Simulation summary

* a free-standing (101) film of 8 cation layers cut from polar orthorhombic (Pca21) Hf0.5Zr0.5O2, polar axis c, Hf and Zr in alternate planes, with 1 × (O²⁻ added on the positive face and O²⁻ taken off on the negative face) per 37 Å² cell: r2SCAN+rVV10 (remark: not checked against measurements; it may have no barrier to the lower form; only metastable) distance between cation planes 1 and 2, counting from the positively polarised side 1.662 angstrom, distance between cation planes 2 and 3, counting from the positively polarised side 1.821 angstrom, distance between cation planes 3 and 4, counting from the positively polarised side 1.732 angstrom, distance between cation planes 4 and 5, counting from the positively polarised side 1.868 angstrom, distance between cation planes 5 and 6, counting from the positively polarised side 1.771 angstrom, distance between cation planes 6 and 7, counting from the positively polarised side 1.861 angstrom
* α-aluminium oxide, Be-for-Al substitution, charge -1, Be relaxed off the site: HSE06 d(Be–O) for the 3 closest O neighboring Be or its starting site 1.62 angstrom, spring constant for stretching between beryllium and each of the 3 closest oxygen atoms adjacent to it or to its initial position 6.4 eV/Å², distance r(Be–O) to the 4th–6th closest O (counting the neighbours of Be and those of its starting position) 2.48 angstrom, longitudinal spring constant between beryllium and its 4th through 6th nearest oxygen atoms among the neighbors of its relaxed and initial positions -2.3 eV/Å²
* α-quartz SiO2(0001) surface with 9.7 geminal OH groups per nm², etch step (*O)2SiF2 + HCl(g) + H2O(g) → (*O)SiClF2 + *OH + H2O(g) (HCl breaking the Si-O back bond, with H2O as the proton's relay), 1.44 nm² cell: RPBE//r2SCAN+rVV10 (remark: r2SCAN+rVV10 missed its lab check on barriers; a higher saddle may lie on the way; the saddle covers only a later part of the step; the saddle covers only part of the step) transition-state energy relative to the adsorbed products 0.69 eV
* monoclinic ZrO2 (space group P21/c), interstitial H next to interstitial H, in its lowest form at each charge: HSE06 (remark: not checked against measurements) ΔEf (q = 0) at a hydrostatic volume change ΔV/V0 = -1.5% 62 meV, ΔEf (q = 0) at a hydrostatic volume change ΔV/V0 = +1.5% -54 meV, change in defect formation energy at -2% biaxial strain in the (001) plane for charge state 0 188 meV, ΔEf (q = 0) at -1% strain under uniaxial stress along [100] 1 meV, ΔEf (q = 0) at +1% strain under uniaxial stress along [100] -5 meV
* CH3CC surface species on an Al3Ta(110) slab with aluminum termination: rev-vdW-DF2 nearest-neighbour C_ads–Ta_surf distance 2.04 angstrom, nearest-neighbour C_ads–Al_surf distance 2.12 angstrom, longest C–C bond in the adsorbed species 1.50 angstrom, C-H bond length of the adsorbed species 1.10 angstrom
* amorphous Al2O3 on amorphous InGaZnO4, Ga atom (bonded to 4 O at 1.88 to 2.13 Å and 1 N at 1.95 Å; bonded to the added N; 1.1 Å into the amorphous InGaZnO4 from the interface) at an O vacancy with added N (charge 0; spin moment 1 μB; 0.6 Å into the amorphous InGaZnO4 from the interface) in a stack: r2SCAN ΔSCF on HSE06 geometries (remark: atoms' shifts narrowly missed their lab check; one small model of the interface; the mean of any spin-split line) ΔBE(Ga 2p) vs. the interior mean of defect-free amorphous InGaZnO4 -0.03 eV
* gas-phase ion-pair formation e⁻ + PH(iPr) → P(iPr)⁺ (rearranged) + H⁻ + e⁻: CCSD(T)//ωB97X-D3(BJ) (remark: not checked against measurements) minimum energy thermochemically required for the reaction at 0 K 10.52 eV
* beta-trisilicon tetranitride, Ag interstitial, with the pure elements as reservoirs: HSE06 (remark: a lower state may be missing; not checked against measurements) formation energy (EF = Eg/2) 3.16 eV, thermodynamically stable charge state at EF = E_VBM + Eg/2 1 e, energy of formation for net charge +1 with the electron chemical potential at the VBM 0.28 eV, energy of formation for net charge 0 with the electron chemical potential at the VBM 4.77 eV, energy of formation for net charge -1 with the electron chemical potential at the VBM 9.44 eV, energy of formation for net charge -3 with the electron chemical potential at the VBM 19.82 eV
* wurtzite Al0.67Sc0.33N co-doped with Mg (8.33% of cation sites) and Ti (8.33% of cation sites), stress-free, one quasi-random Al24Sc16Ti4Mg4N48 cell, lowest unconstrained path found for polarization reversal in 48 formula units: HSE06 on r2SCAN+rVV10 geometries (remark: not checked against measurements) polarization switching barrier 20.0 meV per formula unit
* gaseous BH(AsH3), name: (arsine)hydridoboron: binary-encounter-Bethe (BEB) theory on Hartree-Fock orbitals with an ωB97M-V threshold (remark: not checked against measurements; a ground state's spin is unsure; a species has a lower, rearranged form) electron-impact total ionization cross section (TICS) at 8 eV 0.236 Å², electron-impact total ionization cross section (TICS) at 10 eV 0.839 Å², electron-impact total ionization cross section (TICS) at 12 eV 1.43 Å², electron-impact total ionization cross section (TICS) at 15 eV 2.33 Å², electron-impact total ionization cross section (TICS) at 20 eV 4.22 Å², electron-impact total ionization cross section (TICS) at 30 eV 6.54 Å²
* the reaction CH3C(C)C(CH2)CH3* → CH3C(CH2)C(C)CH2* + H* on Ru(10-15): rev-vdW-DF2 (remark: not checked against measurements) ΔE of reaction with adsorbates at infinite separation -0.45 eV
* gaseous TiF3(NH3), name: amminetrifluorotitanium: ωB97M-V without VV10//ωB97X-D3(BJ) (remark: not checked against measurements) isotropic static electronic polarizability 6.18 Å³
* amorphous InGaZnO4, Ga atom (bonded to 4 O at 1.80 to 1.89 Å), defect-free, quenched sample 6: r2SCAN (remark: such values missed their lab check; a learned potential made the glass) ⁷¹Ga NMR quadrupolar coupling parameter C_Q -18.4 MHz, asymmetry parameter of the nuclear quadrupole interaction 0.54
* reaction NO(g) → N(g) + O(g): B2GP-PLYP-D3(BJ)//ωB97X-D3(BJ) (remark: not checked against measurements) ΔE_diss(0 K) 6.37 eV
* gas-phase reaction GeMe2Cl2 → GeMe2Cl + Cl: a collision-limit estimate on PBE0-D3(BJ) (remark: not checked against measurements) log10 k∞ (s⁻¹), upper bound, 200 °C -28.1, log10 k∞ (s⁻¹), upper bound, 300 °C -20.2, log10 k∞ (s⁻¹), upper bound, 400 °C -14.6
* indium zinc oxide (amorphous, 1 In per 5 Zn), O atom (bonded to 4 Zn; 3.02 Å from the defect) at an O vacancy (charge 0; the missing O was bonded to 1 In and 4 Zn; nearest metals Zn at 1.7 Å, Zn at 1.7 Å, In at 2.3 Å, Zn at 2.3 Å and Zn at 2.4 Å): r2SCAN (remark: not checked against measurements; a learned potential made the glass; it may ionize in a larger cell; with the core hole its sign may differ) O 1s binding energy shift without final-state effects, relative to the O average in the defect-free film -0.01 eV, O 1s BE shift (initial state only, same atom, defective minus pristine) -0.11 eV